Task: estimate the r²SCAN+rVV10 result for the band of the symmetric Rh-Ti stretch of Ti bonded to two Cl and four Rh (mixed with the symmetric Ti-Cl stretch of Cl bonded to Rh and Ti; one mode per cell) at the reacting site after the step TiCl3* → TiCl2* + Cl* (earlier: TiCl4 dissociates at its bond to Cl) on bare Rh(111) (1.0 nm² cell) (remark: not checked against measurements; the product may have lower forms).
Answer: IR intensity per cell from the dynamic dipole normal to the surface 13 km/mol

Q: What does binary-encounter-Bethe (BEB) theory on G0W0 levels//ωB97X-D3(BJ) give for gaseous C7F8 (name: octafluorotoluene) (remark: this method missed its lab check)?
A: The peak electron-impact total ionization cross section (TICS) is 19.9 Å².

Task: estimate the r2SCAN result for Si (space group P63/mmc) (hexagonal-diamond structure, in shear on (0001) along [1-100], other stresses relaxed).
Answer: relative volume change at 1.4% shear strain 0.0 %, relative volume change at 3.5% shear strain 0.0 %, relative volume change at 7% shear strain -0.1 %, relative volume change at 10.5% shear strain -0.3 %, relative volume change at 14% shear strain -0.6 % and relative volume change at 17.5% shear strain -0.9 %

Task: estimate the r2SCAN result for an N dangling bond bonded to two Si, close to the interface of Si3N4 on (001) Si (3.0 Å into the amorphous Si3N4 from interface 1, total charge 0, reaction: N-H + H′2 → N-H′ + HH′) (remark: one path at one site in one model; not checked against measurements).
Answer: relative energy of the initial configuration (zero: neutral passivated defect alone + gaseous H2) 0.32 eV and relative energy of the transition structure (zero: neutral passivated defect alone + gaseous H2) 2.33 eV

Q: What does r²SCAN+rVV10 give for polar o-HfO2 with 6.25% of the cations replaced by Lu and 1.56% of the O sites left vacant as compensation ((111)-oriented film at 0% epitaxial strain, biaxial, one Hf30Lu2O63 special quasirandom structure, uniform switching through the t-phase) (remark: not checked against measurements)?
A: The ferroelectric switching barrier is 67.9 meV per formula unit, the relative energy of the reversed state (initial state = 0, dopants not redistributed) is 11.5 meV per formula unit, the P_s along c (ΔP/2) is 49.8 μC/cm2 and the P_s along the film normal is 29.0 μC/cm2.

Q: What does harmonic transition-state theory on rev-vdW-DF2 give for the reaction Al(CH3)* → Al* + CH3* on Al-terminated D023-ZrAl3(110) (remark: this method missed its lab check on barriers)?
A: The decadic logarithm of the forward rate coefficient in s⁻¹ at 200 °C is 3.8, the decadic logarithm of the forward rate coefficient in s⁻¹ at 300 °C is 5.2, the decadic logarithm of the forward rate coefficient in s⁻¹ at 400 °C is 6.2 and the log10(k_rev/s⁻¹) at 300 °C, per site at unit coverages is 6.4.

Q: What does DD-r²SCAN give for Al on Ge's site next to a vacancy of O in rutile GeO2 (space group P42/mnm) (in its lowest form at each charge) (remark: its two charges lie on unlike sites or axes; not checked against measurements)?
A: The transition level ε(-/+) measured from the VBM is 3.63 eV, the pressure coefficient of the (+1/-1) transition level relative to the valence band maximum is 0 meV/GPa and the rate of change with pressure of E_C − E_T for the (+1/-1) level is 52 meV/GPa.

Task: estimate the RPBE//r²SCAN+rVV10 result for the reaction 1/2 O2(g) → O(surface) on O-covered Ag(100) at a coverage of 12.0 O atoms/nm², starting from the clean surface (surface unit cell of 1.33 nm²) (remark: r2SCAN+rVV10 missed its lab check; a rebuilt layer, which a real surface needn't reach).
Answer: average reaction energy from zero to this coverage -0.05 eV and mean reaction energy between 9.0 nm⁻² and this coverage 0.34 eV

Task: estimate the r²SCAN on r²SCAN+rVV10 geometries result for a surface Co atom (bonded to 9 Co, and to Al of the adsorbate; level with the adsorbate-free surface's top heavy atom; one of 3 alike) beside reacted AlMeCl2 (split into CH3Al (on Co) and 2 × Cl (on Co)) on bare Co(0001) (coverage 1.19 per nm²) (remark: other products may be lower).
Answer: Co Bader charge (ground state) -0.39 e, Q_Bader of Co (final state, incl. core-hole charge) -0.39 e, Co atomic spin moment (ground state) 1.68 Bohr magnetons and spin moment on the cobalt atom in the core-hole final state 0.39 Bohr magnetons

Task: estimate the rev-vdW-DF2 result for Ni(PF3)3(ads) → Ni(PF3)2(ads) + PF3(ads) on Ni2Al3(10-11) with Al termination (remark: this method puts whole depositions too far uphill; an adsorbate has partly split).
Answer: reaction energy for separately adsorbed reactants and products -2.00 eV

Q: What does binary-encounter-Bethe (BEB) theory on Hartree-Fock orbitals with an ωB97M-V threshold give for gaseous Pt(MeCp)HMe2 (name: hydridodimethyl(methylcyclopentadienyl)platinum) (remark: not checked against measurements)?
A: The 70 eV total electron ionisation (EI) cross-section is 25.5 Å², the 100 eV total electron ionisation (EI) cross-section is 24.8 Å², the 200 eV total electron ionisation (EI) cross-section is 19.8 Å², the 500 eV total electron ionisation (EI) cross-section is 11.7 Å² and the 1000 eV total electron ionisation (EI) cross-section is 7.08 Å².

Task: estimate the ωB97M-V//ωB97X-D3(BJ) result for the metathesis reaction Si(CH2CH3)2(CH3)2 + Zn(C2H5)2 → Si(CH2CH3)3(CH3) + Zn(C2H5)(CH3) in the gas phase (remark: not checked against measurements).
Answer: H(products) − H(reactants) at 298 K -10.4 kJ mol⁻¹, ΔG_r at 1 bar and 100 °C -10.0 kJ mol⁻¹, ΔG_r at 1 bar and 200 °C -9.7 kJ mol⁻¹, ΔG_r at 1 bar and 300 °C -9.3 kJ mol⁻¹ and ΔG_r at 1 bar and 400 °C -8.9 kJ mol⁻¹